Simulation summary

Formula, Case, Theory, Remark, "Infrared intensity (per cell, field normal to the surface) [km/mol]"
Q³ α-cristobalite SiO2(101) surface (4.9 SiOH nm⁻²), "band of the skeletal bend at CH bonded to two C and Ru (mixed with the bend of CH bonded to two C and Ru; skeletal bend at Ru bonded to five C and two O; the higher in wavenumber of 2 such; one mode per cell) at the reacting site before the step O-Ru(EtCp)* + N2H4 → O-Ru(NHNH2)* + EtCpH (earlier: Ru(EtCp)(dmpd) binds at O-H and loses dmpd as Hdmpd; dmpd = 2,4-dimethylpentadienyl), 1.6 nm² surface cell", r²SCAN+rVV10, not checked against measurements, 0.1